Simulation summary

Sr on Hf's site next to Ta on Hf's site in HfO2 in Pca21 (charge -2, spin 1/2, about C1 symmetry, nucleus: Hf with 7 O at 1.95 to 2.28 Å, 3.96 Å from the atom with the most spin) was studied in HSE06 hybrid DFT (remark: hardly checked against measurements for such a metal; the electron may be partly the host's own; the isotropic part lacks core polarization), where its ¹⁷⁷Hf Fermi contact hyperfine interaction equals 6.53 MHz and its dipolar ¹⁷⁷Hf hyperfine coupling constant T (A∥ = a_iso + 2T) equals 0.50 MHz.